DFT results

1. VN (P-6m2), Ti diffusion by exchange with a vacancy, at a V lattice site with a paired V vacancy, rich limits bounded by the pure elements or by spontaneously forming vacancies, no competing compounds included: optB86b-vdW on r²SCAN geometries (remark: the same calculation in r2SCAN missed its lab check; diffusion in real samples may be far faster) Ea for diffusion, equilibrium cv, V-rich 6.96 eV, Ea for diffusion, equilibrium cv, N-rich 4.23 eV
2. CH3CH2OH* dissociation to CH3CHOH* + H* on N(CH3)2/Mo(110) with 4.5 N(CH3)2 species/nm², periodic surface cell of 1.12 square nanometres: rev-vdW-DF2 (remark: not checked against measurements; the layer rearranges into a higher form than its reference, and a lower one may exist) reaction energy relative to isolated adsorbed species, without coadsorbate interactions -0.22 eV
3. α-quartz SiO2 (P3221), Re on Si's site, charge +2, spin 1/2, about C2 symmetry, nucleus: Si with 4 O at 1.58 to 1.73 Å, 3.28 Å from the atom with the most spin, mean of 2 alike: r²SCAN on HSE06 geometries (remark: the isotropic part lacks core polarization) ²⁹Si isotropic hyperfine coupling constant -4.72 MHz, anisotropic HF interaction constant b for ²⁹Si (defined by A∥ = a + 2b) -1.01 MHz
4. InP (F-43m) with Sb on 3.12% of the P sites (6.1×10²⁰ cm⁻³), periodic array of neutral dopants, at the undoped r2SCAN+rVV10 lattice, no spin-orbit coupling: r2SCAN (remark: not checked against measurements) ΔE_VBM (doped minus undoped, host cores aligned) 0.065 eV, Bloch spectral weight of the VB edge 95 %, Sb-projected weight of the valence-band edge 7.9 %, shift of the conduction band minimum on doping, referenced to the host atomic cores 0.031 eV, unfolded spectral weight of the conduction band minimum 97 %, atom-projected weight of Sb at the conduction band edge EC 0.8 %
5. amorphous In2O3, O atom (bonded to 3 In; 3.83 Å from the defect) at two interstitial H from a split H2 (charge 0; as one H on metal and a hydroxyl; the metals nearest to either H are In at 1.9 Å, In at 2.1 Å, In at 2.6 Å, In at 2.6 Å and In at 3.1 Å): r2SCAN (remark: not checked against measurements; a learned potential made the glass; includes a lasting rearrangement of the glass; with the core hole its sign may differ) initial-state O 1s binding energy relative to the average for oxygen in the defect-free film -0.35 eV, initial-state oxygen 1s core-electron binding energy minus that of the same atom without the defect -0.16 eV
6. amorphous In-Ga-Zn oxide (In:Ga:Zn = 2:3:1), O atom (bonded to 2 In and 2 Ga; 2.87 Å from the defect) at interstitial H (charge -1; as a hydroxyl; nearest metals Zn at 2.2 Å, In at 2.4 Å, In at 2.6 Å, In at 2.8 Å and Ga at 3.3 Å): HSE06 on r²SCAN geometries (remark: such values missed their lab check; a learned potential made the glass; metals trap two of the electrons, and in HSE06 such forms are almost never as stable as charge +1) C_Q(¹⁷O) 2.59 MHz
7. hydroxylated m-HfO2(-111) (terminal OH 2.3 nm⁻², bridging OH 2.3 nm⁻²), one impact of a neutral 25 eV Ar atom, straight down the normal, aimed 0.89 Å off the O atom sitting 1.8 Å below the top and 1.97 Å off the O atom sitting 1.3 Å below the top, slab at 0 K, depth measured downward from the host's highest atom, negative above: r²SCAN molecular dynamics (remark: the total energy wasn't well conserved; one trajectory, not a mean) projectile's kinetic energy 37.8 fs into the simulation 2.72 eV, projectile's kinetic energy 52.5 fs into the simulation 2.80 eV, projectile's kinetic energy 94.5 fs into the simulation 2.88 eV, projectile's kinetic energy 111 fs into the simulation 2.80 eV, projectile's kinetic energy 127.5 fs into the simulation 2.91 eV, projectile's kinetic energy 160.5 fs into the simulation 2.95 eV
8. interstitial O near the interface of SiO2 on the polar faces of GaN, 5.1 Å into the GaN from interface 2, the N face, (000-1), of GaN against SiO2, bonded to 4 Ga at charge +2, bonded to 3 Ga at charge -2, Fermi level at the VBM of GaN, against O2 molecules: HISS (remark: one site in one model; not checked against measurements) formation energy for a defect charge of 0 1.67 eV, formation energy for a defect charge of -1 5.60 eV, formation energy for a defect charge of -2 8.30 eV
9. w-AlN, Cr substituting for Al, spin state with total moment 1 μB for defect charge +2 and 2 μB for defect charge +1: DD-r²SCAN (remark: such values missed their lab check) Franck–Condon energy EFC in final charge state +2, from the ground-state geometry of initial charge state +1 0.74 eV, Huang–Rhys factor for lattice relaxation after the charge-state change +1 → +2, evaluated in charge state +2 8.2, ħΩ (charge +2, +2/+1 configuration coordinate) 84 meV, Franck–Condon energy EFC in final charge state +1, from the ground-state geometry of initial charge state +2 0.79 eV, Huang–Rhys factor for lattice relaxation after the charge-state change +2 → +1, evaluated in charge state +1 8.8, ħΩ (charge +1, +2/+1 configuration coordinate) 84 meV
10. near-interface Ge dangling-bond defect backed by one Ge and two Si at SiO2 on relaxed Si0.75Ge0.25(001), 0.9 Å into the Si0.75Ge0.25 from interface 1, total charge 0, reaction: Ge• + HF → Ge-F + H: RPBE (remark: one path at one site in one model; the released atom ends up bonded, not free; not checked against measurements) forward energy barrier 1.25 eV
11. amorphous Ga-Zn mixed oxide with a molar Ga-to-Zn ratio of 5:1, random O atom, free of defects: r²SCAN with half a core hole (remark: such values missed their lab check; a learned potential made the glass) mean O K-edge leading-edge position at 0.25 Mb for the 6 sites with 3 Ga and 1 Zn in the first coordination shell (1 eV broadening, calibrated to the experimental ZnO peak position) 533.08 eV, O K-edge NEXAFS centroid position (528 to 548 eV, broadened by 1 eV, energy axis calibrated on the experimental ZnO peak, mean of 64 absorbing sites) 539.31 eV, min E_centroid across 64 sites for O K-edge XAS (528–548 eV, 1 eV broadening, calibrated on the measured ZnO peak) 538.47 eV, centroid energy Ec of the O K-edge X-ray absorption spectrum (integration window 528–548 eV, 1 eV broadening, measured ZnO peak as energy calibrant, largest value for 64 sites) 540.17 eV, 1σ spread of the O K-edge absorption centroid over 64 sites 0.27 eV, O K-edge XAS centroid (528–548 eV, 1 eV broadening, calibrated to the measured ZnO peak), averaged over the 27 sites bonded to 2 Ga and 1 Zn 539.23 eV
12. interstitial O near the a-Al2O3/a-InGa3Zn2O8 interface, 1.9 Å into the amorphous InGa3Zn2O8 from interface 1, bonded to 2 Ga + 1 Zn at charge +1, bonded to 1 Ga + 1 In + 1 Zn at charge -2: TASK (remark: one site in one model; includes a wider rearrangement of the stack; the defect moves or rebonds away from this site; not converged with the cell's size; its depth differs with its charge; the same calculation in HSE06 missed its lab check) disproportionation energy U_eff for 2 D^q → D^(q+1) + D^(q−1), q = -1 -1.51 eV
13. hydroxylated hexagonal La2O3(0001), with 10.0 OH per nm², C atom (in C12H29N3Ta; bonded to 2 H, N and C; 2.4 Å above the adsorbate-free surface's top heavy atom; one of 3 alike) of the adsorbed product of the step O-H* + Ta(NtBu)(NEt2)3 → O-Ta(NtBu)(NEt2)2* + HNEt2, coverage 0.83 per nm²: r²SCAN+rVV10 (remark: one of several forms of this termination; the surface is metastable, as it has a lower form; the product may have lower forms) length of the shortest carbon–hydrogen bond 1.09 Å, longest C–H bond 1.10 Å, interatomic distance between bonded C and N atoms 1.46 Å, C–C bond length 1.53 Å
14. amorphous In-Zn mixed oxide with a molar In-to-Zn ratio of 1:1, Zn atom (bonded to 4 O at 1.92 to 2.02 Å) (the higher in coupling of 2 such), pristine, quenched model 7: LAK on r²SCAN geometries (remark: such values missed their lab check; a learned potential made the glass) nuclear quadrupole coupling constant C_Q of ⁶⁷Zn 25.2 MHz
15. reaction cyclo[CH(SiI)CHCHCHCH]* → (Cp)* + SiI* on Co/Si-terminated CoSi2(110): harmonic transition-state theory on rev-vdW-DF2 (remark: this method missed its lab check on barriers) base-10 logarithm of the forward reaction rate constant in s⁻¹ at 200 °C 6.9, base-10 logarithm of the forward reaction rate constant in s⁻¹ at 300 °C 8.2, base-10 logarithm of the forward reaction rate constant in s⁻¹ at 400 °C 9.1, log10 of the reverse reaction rate per site in s⁻¹ at unit coverages and 300 °C 4.4
16. amorphous In-Zn mixed oxide with a molar In-to-Zn ratio of 5:1, In atom (bonded to 6 O at 2.07 to 2.51 Å), pristine, quenched model 6: r²SCAN with semicore states (remark: such values missed their lab check, which had only other elements; a learned potential made the glass) ¹¹⁵In nuclear quadrupole coupling constant (C_Q) -244 MHz